Simulation summary

Formula & System & Functional & Remark & Segregation energy ΔE$_{seg}$ from a bulk Cu substitutional site (negative if bound) [eV] \\
\hline
Si at the Σ27(115)[1$\bar{1}$0] STGB in fcc Cu & substituting for Cu 0.7 Å from the boundary plane, one solute atom per 1.00 nm² & DFT (r2SCAN) & this method missed its lab check & -0.08 \\